Q: What does r2SCAN+rVV10 give for a shorted capacitor of polar (Pca21) Hf0.5Zr0.5O2 (001) between Ru(0001) electrodes (8 cation planes thick, ordered alloy, hcp Ru strained to fit the film, abrupt single-domain model, polarization counted from cubic fluorite, polarized from bottom to top, with one O moved from the film's outermost layer into the electrode at the bottom interface, one per 79 Å², neutral cell, planes counted from the interface that the polarization points away from) (remark: not checked against measurements; the electrode is strained by up to 5.9%)?
A: The energy shift of the bands in cation layer 1 upon defect formation (EF set to zero) is -0.08 eV, the energy shift of the bands in cation layer 2 upon defect formation (EF set to zero) is -0.11 eV, the energy shift of the bands in cation layer 3 upon defect formation (EF set to zero) is -0.11 eV, the energy shift of the bands in cation layer 4 upon defect formation (EF set to zero) is -0.08 eV, the energy shift of the bands in cation layer 5 upon defect formation (EF set to zero) is -0.05 eV and the energy shift of the bands in cation layer 6 upon defect formation (EF set to zero) is -0.02 eV.